Calculated properties

According to r²SCAN, H interstitial near the amorphous ZrO$_2$/amorphous Al$_2$O$_3$ interface (host a-ZrO$_2$, depth from interface 1: 2.8 Å, bonded neighbors: 1 O at q = +1, 2 Zr at q = -1) (remark: one site in one model; a metastable level in HSE06; the glass itself may hold the carrier; the H stays a proton, with its electrons on the stack's own atoms; its depth differs with its charge; the same calculation in HSE06 missed its lab check) has a Fermi level above the amorphous ZrO$_2$ VBM at which charge states +1 and 0 have equal formation energy of 3.86 eV.